Task: estimate the r2SCAN result for LiMnBi (P4/nmm).
Answer: ΔH_f -0.4 eV atom⁻¹

Q: What does the learned potential PET-MAD, at its own relaxed structure and not DFT's give for ScWP2 (Pnma, No. 62)?
A: The mean atomic volume of the MLFF-optimized structure is 16.76 Å³ per atom, the E_f (MLIP energies, MLIP-relaxed geometries) is -0.817 eV atom⁻¹ and the energy relative to competing phases from a machine-learning potential at its own optimized geometries is 239 meV/atom.

Task: estimate the r2SCAN result for Nb6CrGa3N2 (R32, No. 155).
Answer: largest local moment 2.77 Bohr magnetons, volume magnetization μ_0M 0.00 T, abs((N_↑ − N_↓)/(N_↑ + N_↓)) at E_F 0.00 % and energy change from FM to the most stable non-FM ordering -29.3 meV per magnetic atom

Q: What does r2SCAN give for SmMn2Ge2 (I4/mmm, No. 139)?
A: The ρ is 7.25 g cm⁻³, the energy relative to the most stable decomposition products is -108 meV/atom and the density of states at the Fermi level is 0.47 per eV per atom.

Task: estimate the r2SCAN result for Cs3TeO4I (P3m1).
Answer: ρ 3.86 g cm⁻³ and atomisation energy per atom 3.41 eV atom⁻¹

Q: What does PET-MAD, harmonic, on a structure that the potential relaxed and DFT didn't give for VCuSi2 (P4/nmm, No. 129)?
A: The lowest Γ-point optical phonon frequency from a machine-learned potential (negative if imaginary) is 142 cm-1, the ω_max(Γ) (MLIP, no LO-TO splitting) is 437 cm-1, the phonon ω_min over cell-doubling q (ML potential, < 0 if imaginary) is 78 cm-1, the most negative phonon frequency (MLIP, 0 if no imaginary modes) is 0 cm-1, the phonon ω_max (MLIP) is 473 cm-1 and the average vibrational frequency calculated with a machine-learned force field is 261 cm-1.

Task: estimate the r2SCAN result for SrCuGaN2 (P3m1).
Answer: total magnetic moment per atom 0.0 μB per atom

Q: What does HSE06, with r2SCAN's spin-orbit correction give for Cd2Al4SnGeAs8 (P-42m, No. 111) (light: sun, lifetime: 1, gap: HSE06, bands: semilocal)?
A: The theoretical bandgap of the PV cell absorber is 1.45 eV.

Q: What does r2SCAN give for YCu5O4 (P2/c)?
A: The ρ is 5.77 g cm⁻³, the energy relative to the most stable decomposition products is 44 meV/atom and the atomisation energy per atom is 4.80 eV atom⁻¹.

Task: estimate the r2SCAN result for FeAlB (I41/amd, No. 141).
Answer: bulk elastic modulus 177 GPa

Task: estimate the r2SCAN result for AlTi2N3 (P3m1, No. 156).
Answer: ΔH_f -1.7 eV atom⁻¹

Q: What does r2SCAN give for Sc2TcO5 (P-1, No. 2)?
A: The ΔH_f is -2.9 eV atom⁻¹.

Q: What does r2SCAN+rVV10 give for CuPdTe3 (P-3m1, No. 164)?
A: The volume per atom is 25 Å³ per atom.

Task: estimate the r2SCAN result for Ni3CrTh8Si2O14 (Amm2).
Answer: bulk elastic modulus 176 GPa

Task: estimate the r2SCAN+rVV10 result for ZrPS4Cl (P-1, No. 2).
Answer: volume per atom 24 Å³ per atom

Q: What does r2SCAN+rVV10 give for TiO(NO3)2 (C2/c)?
A: The total magnetic moment per atom is 0.0 μB per atom.

Q: What does r2SCAN+U give for CaMnAl2O6 (P21/c, No. 14)?
A: The largest local moment is 2.60 Bohr magnetons and the energy change from FM to the most stable non-FM ordering is -5 meV per magnetic atom.

Q: What does the learned potential PET-MAD, at its own relaxed structure and not DFT's give for P5N5Te (P21/c, No. 14)?
A: The mean atomic volume of the MLFF-optimized structure is 17.34 Å³ per atom, the E_f (MLIP energies, MLIP-relaxed geometries) is -0.189 eV atom⁻¹ and the energy relative to competing phases from a machine-learning potential at its own optimized geometries is 107 meV/atom.

Q: What does r2SCAN+U give for TiNb2O5 (P-1, No. 2)?
A: The total magnetic moment per atom is 0.0 μB per atom.

Task: estimate the r2SCAN result for Cd5Se4S (P3m1, No. 156).
Answer: electronic dielectric permittivity ε_el (r2SCAN meta-GGA) 6.19

Q: What does r2SCAN+rVV10 give for Ta2S5 (C2/c, No. 15)?
A: The volume per atom is 21 Å³ per atom.

Q: What does r2SCAN+rVV10 give for HfCO4 (P1, No. 1)?
A: The total magnetic moment per atom is 0.0 μB per atom.

Q: What does r2SCAN give for La5Ta2O12 (C2/m)?
A: The stabilization energy of the most stable spin configuration found, collinear or not, relative to the trial's own configuration is 0.0 meV per magnetic atom, the noncollinear stabilization energy with the crystal structure held fixed is 0.0 meV per magnetic atom, the noncollinear (NCL) energy gain ΔE vs. the lowest collinear (CL) state is 0.0 meV per magnetic atom, the E(lowest coplanar or collinear) − E(noncoplanar) is 0.0 meV per magnetic atom, the E_FM − E_min (minimum over collinear and non-collinear orders) is 9 meV per magnetic atom and the net magnetization μ₀M with unconstrained spin directions is 0.00 T.

Task: estimate the r2SCAN+U result for LiVO2 (I41/amd, No. 141).
Answer: largest local moment 1.51 Bohr magnetons and volume magnetization μ_0M 0.00 T